First-principles data

Calculations on the (022̄1) face of Zr₂NiAl₃ in R3̄m, No. 166 with learned potential, on a structure that it relaxed and DFT didn't yield a CO adsorption energy E_ads by machine-learned force field (MLFF-optimised geometry, not re-optimised with DFT) of -2.03 eV.
Calculations on ZnV₂O₄ in I4₁/a, No. 88 with r2SCAN+U yield a theoretical minimum vertical gap between the valence and conduction bands of 1.51 eV.
Calculations on CsTa₆W₃Si₁₈N₃₆ in P6̄m2, No. 187 with DFT-r2SCAN yield a formation energy of -1.17 eV atom⁻¹.
Calculations on Zn₃Sb₂As₂O₆F₆ in Fmm2, No. 42 with G0W0@r2SCAN (with r2SCAN's spin-orbit coupling added) yield a theoretical G0W0+SOC direct band gap of 6.08 eV and a smallest vertical gap minus band gap by single-shot GW including spin-orbit effects of 0.00 eV.
With HSE06+D3, we obtain for RbAgTe in P4/nmm a magnetic moment per atom of 0.00 μB/atom.
With derived from HSE06, and from the study of self-trapping (r2SCAN+rVV10, with the carrier's self-interaction removed), we obtain for TcO₃F (technetium trioxide fluoride) in P2₁/c, No. 14 a theoretical band gap Eg less the depth of the STH state of 2.41 eV.
With r2SCAN+rVV10, we obtain for Al₄BiSb₃ in Pmn2₁, No. 31 a bulk modulus B0 of 55 GPa.
Calculations on the (010) surface of Zn24Be3S26 in Cm with DFT-r2SCAN yield an ionization potential (IP) of 5.59 eV.
With DD-r2SCANH with spin-orbit coupling, we obtain for Cu₂WTe₄ in I4̄2m, No. 121 an offset of the lowest direct gap above the band gap computed with DD-r²SCANH of 0.24 eV.
With DFT-r2SCAN, we obtain for CaMnSi in P4/nmm, No. 129 a formation energy of -0.52 eV atom⁻¹.
With DFT-r2SCAN, we obtain for TaVO₅ in P4/n, No. 85 a shear modulus of elasticity of 56 GPa and a modulus of elasticity in tension of 125 GPa.
Calculations on Hf2MoAl3 in P63/mmc with DFT-r2SCAN (remark: the magnetic order is undecided) yield a magnetic moment per atom of 0.00 μB/atom.